{"compound": "La4Al2O9", "space_group": "P2_1/c, #14", "system": "at T = 300 K", "method": "r²SCAN", "frequency ω at which the normalized cumulative κ_L reaches 50% [cm-1]": 42, "frequency ω at which the normalized cumulative κ_L reaches 90% [cm-1]": 146}
{"compound": "LiMg2ReN4", "space_group": "Pmn2_1, #31", "system": "at T = 300 K", "method": "r²SCAN", "frequency ω at which the normalized cumulative κ_L reaches 50% [cm-1]": 71, "frequency ω at which the normalized cumulative κ_L reaches 90% [cm-1]": 203}
{"compound": "spinel MnSc2Se4", "system": "at T = 600 K", "method": "r²SCAN", "frequency ω at which the normalized cumulative κ_L reaches 50% [cm-1]": 38, "frequency ω at which the normalized cumulative κ_L reaches 90% [cm-1]": 105}
{"compound": "thulium monosilicate", "space_group": "P2_1/c, #14", "system": "at T = 300 K", "method": "r²SCAN", "frequency ω at which the normalized cumulative κ_L reaches 50% [cm-1]": 51, "frequency ω at which the normalized cumulative κ_L reaches 90% [cm-1]": 152}
{"compound": "BaP3", "space_group": "C2/m, #12", "system": "at T = 600 K", "method": "r²SCAN+rVV10", "frequency ω at which the normalized cumulative κ_L reaches 50% [cm-1]": 41, "frequency ω at which the normalized cumulative κ_L reaches 90% [cm-1]": 95}
{"compound": "Dy3NiAlS7", "space_group": "P6_3, #173", "system": "at T = 300 K", "method": "r²SCAN", "frequency ω at which the normalized cumulative κ_L reaches 50% [cm-1]": 36, "frequency ω at which the normalized cumulative κ_L reaches 90% [cm-1]": 82}
{"compound": "LiCaAlN2", "space_group": "P2_1/c, #14", "system": "at T = 300 K", "method": "r²SCAN", "frequency ω at which the normalized cumulative κ_L reaches 50% [cm-1]": 99, "frequency ω at which the normalized cumulative κ_L reaches 90% [cm-1]": 231}
{"compound": "MgScO(BO3)", "space_group": "Pnma, #62", "system": "at T = 600 K", "method": "r²SCAN", "frequency ω at which the normalized cumulative κ_L reaches 50% [cm-1]": 92, "frequency ω at which the normalized cumulative κ_L reaches 90% [cm-1]": 335}
{"compound": "BaYInO4", "space_group": "P21/c", "system": "at 300 K", "method": "r²SCAN", "frequency ω at which the normalized cumulative κ_L reaches 50% [cm-1]": 42, "frequency ω at which the normalized cumulative κ_L reaches 90% [cm-1]": 135}
{"compound": "MgZn2S3", "space_group": "Imm2, #44", "system": "at T = 300 K", "method": "r²SCAN", "frequency ω at which the normalized cumulative κ_L reaches 50% [cm-1]": 46, "frequency ω at which the normalized cumulative κ_L reaches 90% [cm-1]": 107}
{"compound": "YMgGaS4", "space_group": "Imma, #74", "system": "at T = 300 K", "method": "r²SCAN", "frequency ω at which the normalized cumulative κ_L reaches 50% [cm-1]": 49, "frequency ω at which the normalized cumulative κ_L reaches 90% [cm-1]": 126}
{"compound": "ZnBe2Se3", "space_group": "Cc", "system": "at 600 K", "method": "r²SCAN", "frequency ω at which the normalized cumulative κ_L reaches 50% [cm-1]": 51, "frequency ω at which the normalized cumulative κ_L reaches 90% [cm-1]": 154}
{"compound": "Pr2SiO4Te", "space_group": "Pbcm, #57", "system": "at T = 600 K", "method": "r²SCAN", "frequency ω at which the normalized cumulative κ_L reaches 50% [cm-1]": 58, "frequency ω at which the normalized cumulative κ_L reaches 90% [cm-1]": 250}
{"compound": "B11 TiAg", "space_group": "P4/nmm", "system": "at 300 K", "method": "r²SCAN", "frequency ω at which the normalized cumulative κ_L reaches 50% [cm-1]": 112, "frequency ω at which the normalized cumulative κ_L reaches 90% [cm-1]": 230}
{"compound": "Lu2Co(SO4)2(TeO3)2", "space_group": "P-1", "system": "at 300 K", "method": "r²SCAN+U", "frequency ω at which the normalized cumulative κ_L reaches 50% [cm-1]": 38, "frequency ω at which the normalized cumulative κ_L reaches 90% [cm-1]": 114}
{"compound": "NaHoS2", "space_group": "R-3m, #166", "system": "at T = 600 K", "method": "r²SCAN", "frequency ω at which the normalized cumulative κ_L reaches 50% [cm-1]": 67, "frequency ω at which the normalized cumulative κ_L reaches 90% [cm-1]": 124}
{"compound": "TiMnCoSi", "space_group": "F-43m, #216", "system": "at T = 300 K", "method": "r²SCAN", "frequency ω at which the normalized cumulative κ_L reaches 50% [cm-1]": 193, "frequency ω at which the normalized cumulative κ_L reaches 90% [cm-1]": 301}
{"compound": "Cr2MoSiO6", "space_group": "P1, #1", "system": "at T = 300 K", "method": "r²SCAN+U", "frequency ω at which the normalized cumulative κ_L reaches 50% [cm-1]": 88, "frequency ω at which the normalized cumulative κ_L reaches 90% [cm-1]": 182}
{"compound": "α-Hg3S2Cl2", "space_group": "I213", "system": "at 300 K", "method": "r²SCAN+rVV10", "frequency ω at which the normalized cumulative κ_L reaches 50% [cm-1]": 14, "frequency ω at which the normalized cumulative κ_L reaches 90% [cm-1]": 44}
{"compound": "platinum disulphide", "space_group": "R-3m, #166", "system": "at T = 300 K", "method": "r²SCAN+rVV10", "frequency ω at which the normalized cumulative κ_L reaches 50% [cm-1]": 82, "frequency ω at which the normalized cumulative κ_L reaches 90% [cm-1]": 135}
{"compound": "Ba2GaSbO", "space_group": "P21/m", "system": "at 300 K", "method": "r²SCAN+rVV10", "frequency ω at which the normalized cumulative κ_L reaches 50% [cm-1]": 38, "frequency ω at which the normalized cumulative κ_L reaches 90% [cm-1]": 94}
{"compound": "UMoO5", "space_group": "Pcca, #54", "system": "at T = 300 K", "method": "r²SCAN+U", "frequency ω at which the normalized cumulative κ_L reaches 50% [cm-1]": 67, "frequency ω at which the normalized cumulative κ_L reaches 90% [cm-1]": 227}
{"compound": "Hg2GeSiAs4", "space_group": "I-4, #82", "system": "at T = 300 K", "method": "r²SCAN+rVV10", "frequency ω at which the normalized cumulative κ_L reaches 50% [cm-1]": 35, "frequency ω at which the normalized cumulative κ_L reaches 90% [cm-1]": 105}
{"compound": "RbCaSb", "space_group": "P4/nmm", "system": "at 600 K", "method": "r²SCAN+rVV10", "frequency ω at which the normalized cumulative κ_L reaches 50% [cm-1]": 34, "frequency ω at which the normalized cumulative κ_L reaches 90% [cm-1]": 181}
{"compound": "B2 MnNi", "space_group": "Pm-3m", "system": "at 300 K", "method": "r²SCAN", "frequency ω at which the normalized cumulative κ_L reaches 50% [cm-1]": 154, "frequency ω at which the normalized cumulative κ_L reaches 90% [cm-1]": 226}
{"compound": "Na2CuScF7", "space_group": "Pnma, #62", "system": "at T = 300 K", "method": "r²SCAN", "frequency ω at which the normalized cumulative κ_L reaches 50% [cm-1]": 54, "frequency ω at which the normalized cumulative κ_L reaches 90% [cm-1]": 267}
{"compound": "CaAlGeF", "space_group": "P4/nmm, #129", "system": "at T = 600 K", "method": "r²SCAN", "frequency ω at which the normalized cumulative κ_L reaches 50% [cm-1]": 84, "frequency ω at which the normalized cumulative κ_L reaches 90% [cm-1]": 272}
{"compound": "Yb4OCl6", "space_group": "P6_3mc, #186", "system": "at T = 300 K", "method": "r²SCAN", "frequency ω at which the normalized cumulative κ_L reaches 50% [cm-1]": 22, "frequency ω at which the normalized cumulative κ_L reaches 90% [cm-1]": 158}
{"compound": "TiVO4", "space_group": "Cm", "system": "at 600 K", "method": "r²SCAN+U", "frequency ω at which the normalized cumulative κ_L reaches 50% [cm-1]": 104, "frequency ω at which the normalized cumulative κ_L reaches 90% [cm-1]": 310}
{"compound": "La3In2Ga3O12", "space_group": "Ia-3d, #230", "system": "at T = 300 K", "method": "r²SCAN", "frequency ω at which the normalized cumulative κ_L reaches 50% [cm-1]": 44, "frequency ω at which the normalized cumulative κ_L reaches 90% [cm-1]": 119}
{"compound": "LiTa3O8", "space_group": "C2/c, #15", "system": "at T = 300 K", "method": "r²SCAN", "frequency ω at which the normalized cumulative κ_L reaches 50% [cm-1]": 52, "frequency ω at which the normalized cumulative κ_L reaches 90% [cm-1]": 167}